Calculated properties

Crystal & System & Functional & Zn-Cl distance [Å] & Zn–O(hydroxo) bond length [Å] \\
\hline
[ZnCl$_{3}$(OH)]²⁻(aq) & singlet tetrahedral complex & B3LYP-D4/C-PCM with no outer waters & 2.340 & 1.959 \\